Computed values

Crystal  Symmetry  Method  Cell volume per atom [Å³ per atom]
Mg3ZnSi4As8  P1, No. 1  DFT-r2SCAN  23
Ca3Cd6BiSb2  C2/m  DFT-r2SCAN  26